DFT results

| Compound | Space group | Case | Functional | Remark | Result |
|---|---|---|---|---|---|
| InGaZnO4 | P2/m | vacancy of O next to a vacancy of O, Ga and Zn ordered in rows, charge 0, on the O site with 2 Ga at 1.88 to 2.15 Å and 2 Zn at 1.97 Å, atom: Ga with 3 O at 1.90 to 1.95 Å, 1.6 Å from the defect | r²SCAN | the vacancy's electrons may be shared out unevenly | Ga Bader charge q (ground state) 1.10 e; shift in the QTAIM atomic charge of Ga from its value in the defect-free crystal -0.83 e |
| BCl3 adsorbed on α-cristobalite SiO2(101) with 4.9 Si-CH3 per nm² | - | undissociated, 0.61 molecules/nm² | r2SCAN+rVV10 | - | E_def(surface) 0.00 eV; adsorbate preparation energy 0.00 eV; interaction energy between the distorted adsorbate and distorted surface -0.25 eV; dispersion component of the adsorption energy from the nonlocal correlation functional -0.18 eV; ΔZPE of adsorption 0.01 eV; highest harmonic vibrational frequency of the adsorbate 952 cm-1 |
| 4H-silicon carbide | - | Co substitutional on Si (CoSi), 4H, hex. Si site, net charge +1, 1E+20 defects/cc, excl. free-carrier scattering | PBEsol (partly with r2SCAN force constants) + T-matrix and Boltzmann transport | the same calculation in r2SCAN missed its lab check on dopants that give free carriers; the defect's scattering is probably a little low; from a small supercell, whose images affect the defect strongly | average rate of phonon scattering by defects at 2 THz 0.19 ns⁻¹; average rate of phonon scattering by defects at 3 THz 1.1 ns⁻¹; average rate of phonon scattering by defects at 4 THz 5.3 ns⁻¹; average rate of phonon scattering by defects at 6 THz 170 ns⁻¹; average rate of phonon scattering by defects at 8 THz 97 ns⁻¹; average rate of phonon scattering by defects at 12 THz 86 ns⁻¹ |
| alpha-alumina | R-3c | P substitutional on Al (PAl), total magnetic moment 0 μB for q = 0 and 1 μB for q = -1 | HISS | such values missed their lab check | vertical photoionization energy for electron emission from charge state -1 5.35 eV; Eem for hole capture at q = -1 (vertical, if radiative) 4.09 eV |
| Al-rich antiphase boundary on (1 0 0) with displacement vector 1/2[1 -1 0] in L12 Al3Lu | - | - | PBEsol | not checked against measurements | γ_APB, Δμ_Al = 0 relative to elemental Al 0.358 J/m2 |
| pristine Co(0001) | - | ordered monolayer of the phosphonic acid C11H25O4P (R-PO(OH)2 → RPO3H* + ½ H2, R = 11-hydroxyundecyl) | rev-vdW-DF2 | not checked against measurements; a small difference, which magnifies errors | ΔE_rxn per additional molecule for a coverage change from 3.17 to 3.81 nm⁻² (exothermic if negative) -2.6 eV; ΔE_rxn per additional molecule for a coverage change from 3.81 to 4.76 nm⁻² (exothermic if negative) -3.0 eV |
| short-circuited WN(0001)/HfO2(111)/WN(0001) capacitor with a polar Pca2_1 film and N-terminated electrodes | - | sharp-interface monodomain model, 6 cation planes, WN (NiAs prototype) strained to the film's in-plane cell, cubic fluorite reference for P | PBEsol on r2SCAN+rVV10 geometries | not checked against measurements; the electrode is strained by up to 5.0%; an electrode reconstructed | out-of-plane electric field in the film (negative when opposite to the polarization) 5.5 MV/cm |
| cleavage by HF2⁻ in water of the Si–N bond of a corner SiF-NH unit in the silicon nitride cage cluster Si4(NH)6 with its remaining corners capped by H | - | 3 added explicit waters, c(etchant) = 1 mol/L, along the associative path | LC-ωPBE-D3(BJ)/SMD//B3LYP-D4 | this method missed its lab check; the change with temperature is unreliable; ωB97M-V's Si-N barriers are far below those from measured etch rates | base-10 logarithm of the per-bond Eyring rate in s⁻¹ at 80 °C and an etchant concentration of 1 mol L⁻¹ 6.2 |
| ZrSiO4 in the amorphous state | - | reaction Si-O + H2O → Si-OH + H-O of one molecule with one Si-O bond, one representative bond, r = 1.58 Å, attacked atom Si (neighbors O ×4), leaving atom O (neighbors Si ×1, Zr ×1, bond angle 140°) | PBE0-D3(BJ) on r2SCAN+rVV10 geometries | the same calculation in r2SCAN+rVV10 missed its lab check on reaction energies; a learned potential made the glass; other bonds change too; the search is unsure in glasses with a metal; the attacked bond doesn't fully break | ΔrE relative to the infinitely separated molecule and glass, negative if exoergic 0.51 eV |
| SiHCl3* → SiCl3* + H* on the Si-terminated C54-TiSi2(111) surface | - | - | rev-vdW-DF2 | not checked against measurements; an adsorbed state has a lower form, perhaps behind a barrier; a pose with a barely broken bond is lower | reaction energy at infinite separation of the adsorbed species -0.73 eV |
| amorphous In-Ga-Zn oxide (In:Ga:Zn = 1:1:2) | - | Zn atom (bonded to 4 O at 1.93 to 2.01 Å), defect-free, quenched sample 6 | LAK on r2SCAN geometries | such values missed their lab check; a learned potential made the glass | QCC C_Q for Zn-67 23.6 MHz |
| titanium trialuminide | I4/mmm | Ti self-interstitial (Ti_{i}), tetragonal D0_22-ordered, space group I4/mmm (No. 139) | PBEsol | not checked against measurements; its lowest form is Ti on Al's site plus Al interstitial | effective defect formation energy in the stoichiometric compound at 300 °C 3.57 eV; complex binding energy for Ti on Al's site and Al interstitial (> 0 is attractive) 0.04 eV |
| diamond cubic silicon | - | Fe on a lattice site (FeSi), charge +1, spin 3/2, about Cs symmetry, nucleus: Si with 4 Si at 2.35 to 2.38 Å, 3.92 Å from the atom with the most spin | HSE06 | not fully relaxed; may be spin-contaminated; not a gapped ground state in this method; sensitive to the k-mesh; the isotropic part lacks core polarization | isotropic hyperfine constant a(²⁹Si) -6.12 MHz; ²⁹Si dipolar hyperfine coupling T (A∥ = a_iso + 2T) -0.67 MHz |
| Mo((CH3)3CN) adsorbed on Mo/Si-terminated tetragonal MoSi2(110) | - | - | rev-vdW-DF2 | - | q_Bader(ads) -0.35 e; ΔΦ (after minus before adsorption) at one adsorbate per 1.25 nm² -0.82 eV; highest harmonic wavenumber of the adsorbate 3011 cm-1 |
| a-In–Ga–Zn–O with cation ratio In:Ga:Zn = 4:1:1 | - | Ga atom (bonded to 4 O; 2.69 Å from the defect) at an O vacancy holding one H (charge +1; as H on metal; the missing O was bonded to 1 In and 2 Ga; nearest metals Ga at 1.8 Å, In at 2.3 Å, Ga at 2.7 Å, In at 3.6 Å and In at 3.6 Å) | r²SCAN | such values missed their lab check; a learned potential made the glass | C_Q(⁷¹Ga) 30.0 MHz; asymmetry parameter of the nuclear quadrupole interaction 0.73 |
| Sc_Al + V_N complex at the (10-10)-plane 180° domain wall in wurtzite AlN | - | zigzag inversion domain wall IDB*, charge +1, defect on sites (0.333, 0.667, 0) and (-0.333, 0.333, 0) of the non-polar prototype cell, one defect in every 185 Å² of wall plane, wall held planar throughout its motion | PBEsol on r2SCAN+rVV10 geometries | not checked against measurements; the path didn't fully converge; uncorrected for its images' field, which can attract the wall | overall energy barrier for the domain wall to pass the defect, easier direction 5.922 eV; overall barrier to wall passage through the defect, higher-barrier direction 5.929 eV |
| IrI⁺ + CO + 2e⁻ channel in electron ionization of gas-phase IrI(CO) | - | - | CCSD(T)//ωB97X-D3(BJ) | not checked against measurements; a ground state's spin is unsure | 0 K thermochemical threshold energy 10.81 eV |
| isolated system of one neutral indium atom and one neutral antimony atom | - | lowest state identified, negative values mean the antimony end is negative | scalar-relativistic r2SCAN | - | dipole moment with the atoms 2.4 Å apart -1.51 D; dipole moment with the atoms 2.6 Å apart -1.99 D |
| a 2-atom Ag cluster on bare TaC(100) | - | lowest form found, unreacted with the surface | RPBE | the same calculation in r2SCAN+rVV10 missed its lab check | Eb = [n E_adatom/slab − E_cluster/slab − (n − 1) E_slab]/n 0.13 eV; energy to remove one atom from the cluster as an isolated adatom 0.26 eV; formation energy per atom relative to the bulk metal 0.72 eV; energy released per atom on forming the adsorbed cluster from free gas-phase atoms (positive if exothermic) 1.29 eV |
| wurtzite GaN | P63mc | vacancy of Ga next to interstitial H, charge -2, atom: N with 1 H at 1.04 Å and 3 Ga at 1.94 to 1.95 Å, 1.0 Å from the defect | r²SCAN | - | N Bader charge q (ground state) -1.55 e; shift in the QTAIM atomic charge of N from its value in the defect-free crystal 0.06 e |
| non-crystalline In-Zn oxide of metal composition In:Zn = 1:1 | - | O atom (bonded to 3 In and 1 Zn; 2.93 Å from the defect) at an O vacancy holding one H (charge +1; as H on metal; the missing O was bonded to 2 In and 1 Zn; nearest metals In at 2.0 Å, Zn at 2.1 Å, In at 2.2 Å, In at 3.1 Å and Zn at 3.7 Å) | HSE06 on r2SCAN geometries | such values missed their lab check; a learned potential made the glass | ¹⁷O quadrupolar coupling constant C_Q 1.61 MHz |
| a-In–Ga–Zn–O with cation ratio In:Ga:Zn = 4:2:3 | - | O atom (bonded to 2 In and 1 Ga at 1.87 to 2.09 Å), quenched, defect-free, sample ID 4 | r2SCAN with semicore states | such values missed their lab check; a learned potential made the glass | ¹⁷O quadrupolar coupling constant C_Q 5.04 MHz |
| β-phase Si3N4(0001) with surface group densities of 6.0 nm⁻² (NH2) and 6.0 nm⁻² (NH) | - | reaction N-H* + Ta(NMe2)5 → N-Ta(NMe2)4* + HNMe2 (first ligand exchange), periodic surface cell, 1.50 nm² | r2SCAN+rVV10 | - | Bader net atomic charge on the reacting H atom, transition state 0.48 e; Bader net atomic charge on the reacting Ta atom, transition state 2.69 e |
| MoCl5 precursor or gas species adsorbed on hydroxylated anatase TiO2(001), terminal OH site density 4.7/nm² | - | undissociated, 0.78 molecules/nm² | r2SCAN+rVV10 | the real surface's reconstruction is left out | total Bader charge summed over the adsorbate atoms, net of nuclear charge -0.11 e; adsorption-induced change in vacuum level, ΔE_vac 0.34 eV; absolute net spin population of the adsorbate from Hirshfeld analysis 0.98 μB |
| a-In–Ga–Zn–O with cation ratio In:Ga:Zn = 2:1:1 | - | Ga atom (bonded to 4 O; 3.09 Å from the defect) at an O vacancy (charge +2; the missing O was bonded to 3 In and 1 Zn; nearest metals Zn at 2.1 Å, In at 2.2 Å, In at 2.8 Å, In at 2.9 Å and Ga at 3.1 Å) | HSE06 on r2SCAN geometries | such values missed their lab check; a learned potential made the glass; includes a lasting rearrangement of the glass | C_Q(⁷¹Ga) 14.5 MHz |
| a-In–Ga–Zn–O with cation ratio In:Ga:Zn = 5:1:6 | - | O atom (bonded to 2 In, 1 Ga and 1 Zn; 3.05 Å from the defect) at an O vacancy holding one H (charge +1; as H on metal; the missing O was bonded to 1 In and 3 Zn; nearest metals Zn at 1.8 Å, In at 2.1 Å, Zn at 2.4 Å, Zn at 2.4 Å and In at 3.6 Å) | r²SCAN | such values missed their lab check; a learned potential made the glass | ¹⁷O quadrupolar coupling constant C_Q 1.78 MHz; asymmetry parameter of the nuclear quadrupole interaction 0.79 |
| gaseous InF | - | - | PBE0-D3(BJ) | - | In-F bond length (central atom to ligand) 1.995 angstrom; intrinsic atomic orbital (IAO) charge of the central In atom 0.65 e; q_Bader(In), central atom 0.78 e |
| gaseous Mo(allyl)2⁺ | - | quartet, cation of: bis(allyl)molybdenum | PBE0-D3(BJ)//ωB97X-D3(BJ) | - | doublet-state electronic energy with respect to the quartet state 0.24 eV |
| a-In–Ga–Zn–O with cation ratio In:Ga:Zn = 5:1:3 | - | Zn atom (bonded to 5 O; 3.11 Å from the defect) at interstitial H (charge +1; as a hydroxyl; nearest metals Zn at 2.3 Å, Zn at 2.6 Å, In at 2.6 Å, In at 2.6 Å and Ga at 2.8 Å) | r²SCAN | not checked against measurements; a learned potential made the glass; without the cell's charged background, about 0.2 eV higher per unit of positive charge; with the core hole its sign may differ | Zn 1s binding energy shift without final-state effects, relative to the Zn average in the defect-free film -0.15 eV; Zn 1s binding energy shift in the initial-state approximation, relative to the same atom without the defect 0.04 eV |
| gas-phase dissociative electron attachment e⁻ + TiCp2Me2 → TiCpMe2 + Cp⁻ | - | - | ωB97M-V//ωB97X-D3(BJ) | not checked against measurements | 0 K thermochemical threshold energy 1.28 eV |
| OAc⁻ + ZrCl3 fragmentation channel in DEA to gaseous ZrCl3(OAc) | - | - | PBE0-D3(BJ)//ωB97X-D3(BJ) | not checked against measurements | 0 K thermochemical threshold energy 2.09 eV |
| MoCl adsorbed on Mo(110) with an Si precoverage of 14.3 nm⁻² | - | cell cross-section 1.12 nm^2 | rev-vdW-DF2 | the surface itself rearranges | d_min(Mo–Si), adsorbate Mo to surface Si 2.46 angstrom; shortest bond from adsorbate Mo to surface Mo 2.76 angstrom; molybdenum–chlorine bond length in the adsorbate 2.34 angstrom |